Simulation summary

LDA run on Ga4TeSeS2, sheet, +1% biaxial strain in its plane finished: calculated smallest direct gap = 1.303 eV
LDA run on CdTe3Zn2 (P3m1), +1% uniaxial strain along [1-100] finished: calculated smallest direct gap = 0.878 eV